Computed values

NOB2F7 in P21, (120) facet by r2SCAN+rVV10 => surface energy γ 0.17 J/m^2